Calculated properties

Crystal & Space group & Method & Formation enthalpy [eV per atom] & experiment \\
\hline
CsNaZr₆Co₂P₄S₄ & R3̄m & DFT-r2SCAN & -1.51 & - \\
nickel tantalate & Pbcn & r2SCAN+U & -2.79 & - \\
RbReO4 & Pnma & r2SCAN+rVV10 & -2.05 & RbReO4 (I41/a): formation enthalpy -1102.9 kJ/mol (298 K) \\
Mg₇MnGa₈Al₈O₃₂ & C2 & DFT-r2SCAN & -2.79 & - \\